{"formula": "SrGa4O7", "sg": "C2/c", "xc": "r2SCAN meta-GGA", "electron DOS effective mass [mₑ]": 0.37, "effective conduction band density of states (300 K) [cm⁻³]": 5.7e+18, "spacing of the two lowest CBs [eV]": 2.64, "mh [mₑ]": 2.9, "hole density-of-states effective mass [mₑ]": 6.9, "Nv at room temperature [cm⁻³]": 4.5e+20}
{"formula": "BiSn", "sg": "Fmmm, No. 69", "xc": "r2SCAN+rVV10", "average volume per atom [A^3/atom]": 30.3}
{"formula": "YAlS3", "sg": "R-3", "xc": "r2SCAN meta-GGA", "electron effective mass m* [mₑ]": 0.94}
{"formula": "MnBaS2", "sg": "P4/nmm, No. 129", "xc": "r2SCAN+rVV10", "electron effective mass m* [mₑ]": 1.20}
{"formula": "alpha-manganese telluride", "xc": "r2SCAN meta-GGA", "number of 3d electrons per manganese atom in filled states": 5.4, "mean energy of the filled manganese 3d states measured from the valence band edge [eV]": -3.59, "number of 5s electrons per tellurium atom in filled states": 1.9, "mean energy of the filled tellurium 5s states measured from the valence band edge [eV]": -11.56, "number of 5p electrons per tellurium atom in filled states": 4.9, "mean energy of the filled tellurium 5p states measured from the valence band edge [eV]": -3.16}
{"formula": "LiNaGe2Cl6", "sg": "R3, No. 146", "xc": "r2SCAN+rVV10", "electron effective mass m* [mₑ]": 1.30}
{"formula": "Cr3AlZn2Se8", "sg": "R-3m, No. 166", "xc": "r2SCAN meta-GGA", "size of the Al NMR quadrupolar coupling CQ [MHz]": 0.704, "highest NQR transition frequency for Al [MHz]": 0.211, "principal EFG component Vzz at the Cr site [×10²¹ V/m²]": -0.72, "EFG asymmetry parameter η at the Cr site": 0.86, "size of the Cr NMR quadrupolar coupling CQ [MHz]": 2.61, "highest NQR transition frequency for Cr [MHz]": 1.46}
{"formula": "In4PtSc5", "sg": "P4/mmm, No. 123", "xc": "r2SCAN meta-GGA", "magnetization [T]": 0.019, "spin polarization at the Fermi level [%]": 3}